Compound & Space group & Case & Method & Remark & Result \\
\hline
LaY2NC2 & P-3m1 & - & DFT-HSE06 & - & density of states N(E) averaged over approximately E$_{F}$ ± 0.2 eV 0.784 states/eV per atom \\
AuAgBr$_{2}$Cl$_{2}$ & P-1, #2 & -4.5% biaxial strain parallel to (001), zero out-of-plane strain & PET-MAD-S 1.6+D3(BJ) (machine-learned potential) & without LO-TO splitting & highest Γ-point phonon frequency 345 cm⁻¹ \\
Co$_{8}$N & Fm-3m, #225 & under +1.5% shear between [001] and [110] & DFT-PBEsol & - & net spin moment 1.22 μB per atom \\
AgCuYCa & F-43m, #216 & - & OFR2 & - & density of states N(E) averaged over approximately E$_{F}$ ± 0.2 eV 0.714 states/eV per atom; Fermi-surface average of v$_{F}$ 5.389 10⁵ m/s \\
Si$_{2}$CGe & P-4m2, #115 & under uniaxial strain of -1.5% in the [100] direction & r2SCAN+SOC & - & density of states N(E) averaged over approximately E$_{F}$ ± 0.2 eV 0.059 states/eV per atom \\
AlScIn2N4 & Cmmm & - & DFT-PBEsol & - & Hill shear modulus 116.8 GPa; aggregate Young's modulus Y (VRH) 293.8 GPa; polycrystalline Poisson's ratio ν (Hill average) 0.258; longitudinal wave speed c$_{L}$ in a polycrystal 7.361 km/s; transverse wave speed c$_{T}$ in a polycrystalline solid 4.207 km/s \\
W$_{2}$MoZrN$_{2}$ & Amm2, #38 & - & DFT-r2SCAN & - & ρ 12.22 g/cc; mean nearest-neighbour distance 2.058 Å; lattice parameter a 2.979 Å; cell length b 7.009 Å; lattice constant c 7.586 Å; average distance from the Mo site to its 3 nearest neighbors 2.106 Å \\
Ti$_{3}$ZrHf$_{2}$N$_{6}$ & C2/m, #12 & +1.6% strain along the [100] axis, no transverse cell relaxation & PET-MAD-S 1.6 (machine-learned potential) & without LO-TO splitting & highest Γ-point phonon frequency 548 cm⁻¹ \\
Sn$_{2}$Pb$_{3}$CdTe$_{6}$ & Pm, #6 & pressure: 3 GPa & DFT-PBEsol & without LO-TO splitting & highest Γ-point phonon frequency 139 cm⁻¹ \\
SrPbCdO2Br2 & Cm & - & SevenNet-l3i5 (machine-learned potential) & - & lowest zone-centre optic mode frequency (negative when imaginary) 45.79 cm⁻¹ \\
GaCu$_{2}$Ag & P4/mmm, #123 & - & DFT (LDA) & - & average volume per atom 13.1 Å³/atom \\
Ga2AlPAs2 & I-4m2 & +0.8% biaxial strain in the (001) plane & DFT-r2SCAN & - & lattice strain Δd/d$_{0}$ of the (001) planes -0.709 % \\
M-TaYO$_{4}$ & C2/c, #15 & pressure: 1.5 GPa & HSE06+BSE & - & lowest direct exciton binding energy 0.850 eV; lowest optically allowed excitonic transition energy 5.327 eV; refractive index at 589 nm including excitonic effects 2.162 \\
Sn$_{5}$Ge$_{2}$Si$_{3}$ & Imm2, #44 & - & DFT-r2SCAN & - & average volume per atom 27.7 Å³/atom \\
GaZnTiZr & I-4m2, #119 & - & HSE03+SOC & - & average volume per atom 17.1 Å³/atom \\
TiMoNi & I4mm & - & DFT-r2SCAN & - & E$_{f}$ -0.10 eV atom⁻¹ \\
Al$_{4}$ScLuS$_{8}$ & C2/m, #12 & - & PET-MAD-S 1.6 (machine-learned potential) & - & E$_{f}$ -1.44 eV atom⁻¹ \\
Zn$_{5}$CdSSe$_{5}$ & Pm, #6 & - & MACE-MPA-0+D3(BJ) (machine-learned potential) & - & lowest zone-centre optic mode frequency (negative when imaginary) 37.64 cm⁻¹ \\
CdCu & P4/mmm & - & AM05 & - & lowest zone-centre optic mode frequency (negative when imaginary) 166.8 cm⁻¹ \\
Al2PAs & R-3m & +0.8% biaxial strain in the (0001) plane & DFT-PBEsol & - & average volume per atom 17.1 Å³/atom \\
Ga$_{4}$N$_{2}$AsSb & Pmm2, #25 & - & DFT-r2SCAN & - & density of states N(E) averaged over approximately E$_{F}$ ± 0.2 eV 0.176 states/eV per atom \\
AlGa$_{3}$InSb$_{5}$ & R3m, #160 & +2% biaxial strain parallel to (0001) & DFT-PBEsol & - & average volume per atom 30.7 Å³/atom \\
InAg$_{3}$Zr$_{4}$ & P4/mmm, #123 & - & DFT (LDA) & - & E$_{f}$ -0.18 eV atom⁻¹ \\
MgCd4Te5 & I-4m2 & - & DFT-HSE06 & - & calculated lowest direct band-gap energy E$_{dir}$ 1.796 eV \\